Crystal & Symmetry & Method & Result & measured \\
\hline
orthorhombic PbCs₂F₄ & Aea2 & DFT (r2SCAN) & theoretical density 5.28 g cm⁻³; formation energy ΔEcp relative to the most competing phases 5 meV atom⁻¹; cohesive energy 3.85 eV atom⁻¹ & - \\
Cs2SnICl3 & Cm & r2SCAN+rVV10 & theoretical density 3.67 g cm⁻³; formation energy ΔEcp relative to the most competing phases 22 meV atom⁻¹; cohesive energy 3.21 eV atom⁻¹ & - \\
tetragonal GdYP₂O₈ & I4̄m2 & DFT (r2SCAN) & theoretical density 4.95 g cm⁻³; formation energy ΔEcp relative to the most competing phases 2 meV atom⁻¹; cohesive energy 6.41 eV atom⁻¹ & - \\
orthorhombic MgLaLi₂ & Cmcm & DFT (r2SCAN) & theoretical density 2.78 g cm⁻³; formation energy ΔEcp relative to the most competing phases 90 meV atom⁻¹; cohesive energy 2.17 eV atom⁻¹; density of states at the Fermi level 0.50 per eV per atom & - \\
tetragonal BiAc₅S₄ & I4/m & r2SCAN+rVV10 & theoretical density 8.00 g cm⁻³; formation energy ΔEcp relative to the most competing phases 71 meV atom⁻¹; cohesive energy 5.46 eV atom⁻¹; density of states at the Fermi level 0.44 per eV per atom & - \\
orthorhombic CuLa₂KTeS₃ & Cmcm & DFT-PBEsol & theoretical density 4.56 g cm⁻³ & - \\
orthorhombic CrVSi₄ & Cmmm & DFT (r2SCAN) & theoretical density 4.92 g cm⁻³; formation energy ΔEcp relative to the most competing phases 51 meV atom⁻¹; cohesive energy 4.79 eV atom⁻¹; density of states at the Fermi level 0.38 per eV per atom & - \\
cubic Mg₂Ca & Fd3̄m & DFT (r2SCAN) & theoretical density 1.73 g cm⁻³; formation energy ΔEcp relative to the most competing phases -50 meV atom⁻¹; cohesive energy 1.96 eV atom⁻¹; density of states at the Fermi level 0.60 per eV per atom & - \\
orthorhombic AlZn₂Y₂ & Immm & DFT-PBE & theoretical density 5.14 g cm⁻³; formation energy ΔEcp relative to the most competing phases 40 meV atom⁻¹; cohesive energy 3.20 eV atom⁻¹; density of states at the Fermi level 0.92 per eV per atom & - \\
orthorhombic ThCuTlSe₃ & Cmcm & r2SCAN+rVV10 & theoretical density 7.57 g cm⁻³; formation energy ΔEcp relative to the most competing phases -22 meV atom⁻¹; cohesive energy 4.71 eV atom⁻¹ & - \\
tetragonal HgCsCl₃ & P4/mbm & r2SCAN+rVV10 & theoretical density 4.85 g cm⁻³; formation energy ΔEcp relative to the most competing phases -8 meV atom⁻¹; cohesive energy 2.59 eV atom⁻¹ & - \\
orthorhombic Nb₂NaRbO₆ & Amm2 & DFT (r2SCAN) & theoretical density 4.93 g cm⁻³; formation energy ΔEcp relative to the most competing phases 30 meV atom⁻¹; cohesive energy 5.88 eV atom⁻¹ & - \\
trigonal CoMg₆Ge₂H₆ & P3̄m1 & DFT (r2SCAN) & theoretical density 3.08 g cm⁻³; formation energy ΔEcp relative to the most competing phases 23 meV atom⁻¹; cohesive energy 2.74 eV atom⁻¹; density of states at the Fermi level 0.08 per eV per atom & - \\
orthorhombic Ga₉As₇S₂Cl₂ & Pmn2₁ & vdW-DF3-opt2 & theoretical density 4.46 g cm⁻³; formation energy ΔEcp relative to the most competing phases 20 meV atom⁻¹ & - \\
cubic AlZn₂Pd & F4̄3m & DFT-PBEsol & theoretical density 7.82 g cm⁻³; density of states at the Fermi level 0.20 per eV per atom & - \\
trigonal SrAs₂O₆ & P3̄1m & DFT (r2SCAN) & theoretical density 4.93 g cm⁻³; formation energy ΔEcp relative to the most competing phases -93 meV atom⁻¹; cohesive energy 4.66 eV atom⁻¹ & - \\
Sm3(BO3)S3 & P-1 & r2SCAN+rVV10 & theoretical density 5.83 g cm⁻³; formation energy ΔEcp relative to the most competing phases -8 meV atom⁻¹ & - \\
anti-CdCl2-type cesium oxide & R3̄m & r2SCAN+rVV10 & theoretical density 4.89 g cm⁻³; formation energy ΔEcp relative to the most competing phases -151 meV atom⁻¹; cohesive energy 2.66 eV atom⁻¹ & density = 4.65 g/cm³ (hexagonal, 298 K), cohesive energy = 173 kcal/mol (atomization energy per formula unit) \\
tetragonal CuLaSb₂ & P4/nmm & r2SCAN+rVV10 & theoretical density 7.48 g cm⁻³; formation energy ΔEcp relative to the most competing phases -15 meV atom⁻¹; cohesive energy 4.33 eV atom⁻¹; density of states at the Fermi level 0.35 per eV per atom & - \\
trigonal AlMg₂LiS₄ & P3m1 & DFT (r2SCAN) & theoretical density 2.33 g cm⁻³ & - \\
trigonal Ta₂N (ditantalum nitride) & P3̄1m & DFT-PBEsol & theoretical density 15.89 g cm⁻³; density of states at the Fermi level 0.32 per eV per atom & Ta2N (hexagonal, P63/mmc): density = 15.86 g/cm³ (theoretical (X-ray) density) \\
tetragonal TlHCl₂ & I4/mcm & r2SCAN+rVV10 & theoretical density 4.85 g cm⁻³; formation energy ΔEcp relative to the most competing phases -5 meV atom⁻¹; cohesive energy 2.76 eV atom⁻¹ & - \\
rhombohedral Na₂CrO₄ (sodium chromate) & R3̄ & DFT (r2SCAN) & theoretical density 2.58 g cm⁻³; formation energy ΔEcp relative to the most competing phases 28 meV atom⁻¹; cohesive energy 4.46 eV atom⁻¹ & Na2CrO4 (Cmcm): density = 2.72 g/cm³, cohesive energy = 2950.1 kJ/mol (enthalpy of atomisation at 298 K) \\
tetragonal TlNaO & I4/m & r2SCAN+rVV10 & theoretical density 6.63 g cm⁻³; formation energy ΔEcp relative to the most competing phases 70 meV atom⁻¹; cohesive energy 3.14 eV atom⁻¹ & - \\